{"compound": "Nb-Pt compound Nb2Pt", "space_group": "I4/mcm", "system": "in the Nb2Co lattice", "method": "LDA (VWN)", "density of electronic states g(E) within roughly 0.2 eV on either side of the Fermi level [states/eV per atom]": 0.943}
{"compound": "Li2HgSiSe4", "space_group": "I-42m", "method": "r2SCAN50", "theoretical Eg^dir [eV]": 4.619}
{"compound": "Pb2HfO4", "space_group": "P42/mbc", "method": "MACE-MPA-0 (machine-learned potential)", "lowest optical phonon frequency at Γ (imaginary shown as negative) [cm^-1]": 33.55}
{"compound": "Sr2MgS3", "space_group": "P-3m1", "method": "PBEsol", "low-frequency dielectric constant": 13.3}
{"compound": "Ga4AlNSb4", "space_group": "R3m", "method": "PBEsol", "remark": "without LO-TO splitting", "ω_max(Γ) [cm^-1]": 582}
{"compound": "potassium lutetium selenide KLuSe2", "space_group": "P-3m1", "system": "+1% equibiaxial strain in (10-10)", "method": "PBEsol", "lowest optical phonon frequency at Γ (imaginary shown as negative) [cm^-1]": 75.59, "average electronic part of the relative permittivity": 5.701, "isotropically averaged refractive index n(λ → ∞)": 2.388}
{"compound": "Ti-Ta-Cr compound TiTaCr4", "space_group": "F-43m", "system": "+1% equibiaxial strain in (110)", "method": "MACE-MPA-0 (machine-learned potential)", "E_strain [meV per atom]": 2.270, "⟨σ∥⟩ (tension positive) [GPa]": 2.623}
{"compound": "vanadium palladium silicide V2PdSi2", "space_group": "Immm", "system": "in the Ti2PdSi2 lattice", "method": "HSE03", "lowest optical phonon frequency at Γ (imaginary shown as negative) [cm^-1]": 99.84}
{"compound": "ScZrTi2As2", "space_group": "I4mm", "method": "r2SCAN", "volume per atom [Å^3/atom]": 17.7}
{"compound": "Hf-Mn-Fe-Ru compound Hf2MnFeRu4", "space_group": "I4/mmm", "method": "PBEsol", "volume per atom [Å^3/atom]": 14.7}
{"compound": "double perovskite Ba2ErSbO6", "method": "r2SCAN", "magnetization M [μB per atom]": 0.30}
{"compound": "Ag3PS2Te2", "space_group": "C2", "method": "r2SCAN", "ρ [g/cm³]": 5.613, "mean nearest-neighbour distance [Å]": 2.385, "cell length a [Å]": 12.39, "length of lattice vector b [Å]": 5.917, "c [Å]": 6.159, "conventional unit cell angle β [deg]": 118.0}